WC predicts that orthorhombic Co4CuAgAl2 (Cmmm, #65) (remark: doubtful: it includes the strain energy of another functional's geometry) has an energy of mixing from Co2CuAl and Co2AgAl in the I4/mmm structure of 8.492 meV/atom.